Computed values

## Rh14CuZn (#123)
DFT (r2SCAN) results
plasma frequency: 4.89 eV
rms Fermi velocity ⟨v_F²⟩^(1/2): 2.94 ×10⁵ m/s
ρ0 × λ: 7.10 ×10⁻¹⁶ Ω m²
smallest intraband plasma frequency: 3.88 eV
highest plasma frequency ωp in any direction: 5.32 eV
product of bulk resistivity and mean free path (ρ0λ) along the optimal axis: 6.16 ×10⁻¹⁶ Ω m²

## Al3C (#166)
DFT (r2SCAN) results
plasma frequency: 6.90 eV
rms Fermi velocity ⟨v_F²⟩^(1/2): 10.1 ×10⁵ m/s
ρ0 × λ: 11.2 ×10⁻¹⁶ Ω m²
smallest intraband plasma frequency: 5.44 eV
highest plasma frequency ωp in any direction: 7.53 eV
product of bulk resistivity and mean free path (ρ0λ) along the optimal axis: 10.1 ×10⁻¹⁶ Ω m²

## RaMg3Pb2 (#12)
DFT (r2SCAN) results
plasma frequency: 1.91 eV
rms Fermi velocity ⟨v_F²⟩^(1/2): 4.14 ×10⁵ m/s
ρ0 × λ: 63.0 ×10⁻¹⁶ Ω m²
smallest intraband plasma frequency: 1.53 eV
highest plasma frequency ωp in any direction: 2.39 eV
product of bulk resistivity and mean free path (ρ0λ) along the optimal axis: 49.6 ×10⁻¹⁶ Ω m²

## CdGeBi2 (#122)
r²SCAN+rVV10 results
plasma frequency: 1.01 eV
rms Fermi velocity ⟨v_F²⟩^(1/2): 4.49 ×10⁵ m/s
ρ0 × λ: 228 ×10⁻¹⁶ Ω m²
smallest intraband plasma frequency: 1.00 eV
highest plasma frequency ωp in any direction: 1.02 eV
product of bulk resistivity and mean free path (ρ0λ) along the optimal axis: 223 ×10⁻¹⁶ Ω m²